First-principles data

cubic IrAl in Pm-3m, Ar at a vacancy trap on the Al sublattice
functional: r²SCAN+rVV10 on rescaled r²SCAN geometries
remark: not checked against measurements; the real crystal is probably full of vacancies, unlike this ideal one; the small cell strains the interstitial, raising its energy
base-10 logarithm of the number of vacancies per host atom needed to bind half of the argon atoms at 100 °C: -102.6
base-10 logarithm of the number of vacancies per host atom needed to bind half of the argon atoms at 400 °C: -56.7
base-10 logarithm of the number of vacancies per host atom needed to bind half of the argon atoms at 800 °C: -35.3

splitting of CCHCHCHCO* into co-products CHCHCHC* and CO* on the (100) face of iridium
functional: optB88-vdW//rev-vdW-DF2
remark: the same calculation in rev-vdW-DF2 missed its lab check
intrinsic activation energy of the surface step, from the adsorbed reactant: 0.27 eV

hydroxylated (0001) slab of hexagonal La$_2$O$_3$ (OH coverage: 10.0 nm⁻²), O atom (in C5H7O2; bonded to C, and to 2 La of the surface) of reacted acetylacetone (enol) (split into C5H7O2 (on La) and H (on O)), at a coverage of 0.83/nm²
functional: r²SCAN ΔSCF on r²SCAN+rVV10 geometries
remark: its lab check passed, but had no case like this; one of several forms of this termination; the surface is metastable, as it has a lower form; the substrate's O line converged slowly; other products may be lower
O 1s XPS shift due to initial-state effects, measured from the substrate's own peak: 2.21 eV

hexagonal vanadium aluminum carbide in P6$_3$/mmc, substitutional rhenium impurity at the aluminum site (Re$_{\mathrm{Al}}$)
functional: RPBE on r²SCAN geometries
remark: not checked against measurements
solution energy of Re relative to bulk Re and bulk Al: 0.97 eV

amorphous mixed oxide of indium, gallium and zinc in the atomic proportions 2:1:2, O atom (bonded to 1 In, 1 Ga and 1 Zn; 3.85 Å from the defect) at an O vacancy (charge +2; the missing O was bonded to 1 In, 1 Ga and 1 Zn; nearest metals Ga at 1.9 Å, Zn at 2.0 Å, In at 2.6 Å, Ga at 3.3 Å and Ga at 3.3 Å)
functional: LAK on r²SCAN geometries
remark: such values missed their lab check; a learned potential made the glass; includes a lasting rearrangement of the glass
C_Q (e²qQ/h) of ¹⁷O: 5.81 MHz

stibnite antimony trisulfide in Pnma, substitutional gallium impurity at the antimony site (Ga$_{\mathrm{Sb}}$), at the 4c position, 5 × S at ⟨d⟩ = 2.70 Å
functional: DFT-HSE06
remark: a further charge may be stable; a charge may not be stable; a lower state may be missing
lowest stable net charge: -2 e

amorphous SiOCN with 11% H (modelled as Si40O40N18C10H14), reaction Si-N + H2S → Si-SH + H-N of one molecule with one Si-N bond, at one 1.72 Å bond picked for a low transition state, with the attacked Si bonded to 1 O and 3 N, and the leaving N to 1 H and 2 Si at angles of 116° and 116° to the bond
functional: PBE0-D3(BJ) on r²SCAN+rVV10 geometries
remark: the glass is a bond-switching model
calculated electronic gap of the cell at k = 0 before the gas molecule enters: 6.04 eV
calculated zone-centre energy gap of the cell before the neighbouring molecule reacts: 6.04 eV

tetragonal zirconium silicate in I4$_1$/amd, vacancy-phosphorus pair (V$_{\mathrm{Zr}}$–P$_{\mathrm{Si}}$), charge -3, atom: P with 4 O at 1.50 to 1.58 Å, part of the defect
functional: HSE06 ΔSCF on r²SCAN geometries
remark: such values missed their lab check, which had only other elements
P 2p core-level binding energy shift relative to substitutional P on the Si site in charge state +1: -1.65 eV

silicon, cobalt-zinc pair (Co$_{\mathrm{i}}$–Zn$_{\mathrm{Si}}$), charge 0, spin 1/2, about Cs symmetry, nucleus: Si with 4 Si at 2.34 to 2.36 Å, 4.8 Å from the atom with the most spin
functional: DFT-HSE06
remark: the ground state is unsure; may be spin-contaminated; the isotropic part lacks core polarization
weakest principal silicon-29 hyperfine coupling: 13.5 MHz
²⁹Si A-tensor principal component of second-largest magnitude: 13.9 MHz
²⁹Si HF tensor principal value A$_{ii}$ (largest in magnitude): 30.0 MHz

monoclinic hafnium oxide, zirconium-niobium pair (Zr$_{\mathrm{Hf}}$–Nb$_{\mathrm{Hf}}$), charge state +1
functional: DFT-r2SCAN
Bader charge of one O atom 3.0 Å from the defect center (higher value of the 2 types at that distance): -1.23 e
O Bader charge (one atom, 3.1 Å from the defect center): -1.35 e
Hf Bader charge (one atom, 3.2 Å from the defect center): 2.65 e
O Bader charge (one atom, 3.2 Å from the defect center): -1.25 e
O Bader charge (one atom, 3.7 Å from the defect center): -1.35 e
O Bader charge (one atom, 3.9 Å from the defect center): -1.33 e

substitutionally doped 2H-MoTe$_2$ (P63/mmc, V on Mo, site fraction 12.5%, N_V = 1.6×10²¹ cm⁻³), bulk layered compound, periodic impurities in the neutral charge state, lattice vectors from r2SCAN+rVV10 before doping, SOC off
functional: TASK on r²SCAN+rVV10 geometries
remark: not checked against measurements; its carriers are neither clearly free nor bound; the valence band edge is ill-defined
centroid of the majority-spin V d resonance in the valence band relative to E$_{VBM}$: -0.88 eV
bottom of the majority-spin V d level in the valence band (above the valence band edge): -1.74 eV
top of the majority-spin V d level in the valence band above the valence band edge: -0.17 eV
fractional occupation of the majority-channel V d level in the valence band: 100 %
share on V of the majority-spin V d level in the valence band: 30 %

near-interface dangling-bond defect on a Si atom bonded to three O atoms, in SiO$_2$ on (001) silicon (model 4), 3.3 Å into the amorphous SiO2 from interface 1, total charge 0, reaction: Si• + HF → Si-F + H
functional: r²SCAN+rVV10
remark: one path at one site in one model; the released atom ends up bonded, not free; the reactants have a lower arrangement; not checked against measurements
E$_{IS}$ − E(DB⁰) − E(HF, gas): -0.23 eV